Simulation summary

formula; space group; functional; result
Ca5YAg6; Cmmm; r2SCAN; bulk modulus K 44 GPa
AlPO4; C2, No. 5; r2SCAN; "effective mass of holes at 6° to the bc-plane normal 13 m0; effective mass of holes in the b direction 23 m0; valence-band hole effective mass at an angle of 6° to c 30 m0"
CoIn2IO8; Cmmm, No. 65; r2SCAN; "electron effective mass along the a axis 29 m0; me* along b 31 m0"
PuClF2; Cmcm, No. 63; r2SCAN; "energy above the convex hull 5 meV per atom; energy of cohesion 5.19 eV per atom; ρ_calc 7.43 g cm⁻³; heat of formation with spin-orbit effects included -3.580 eV per atom"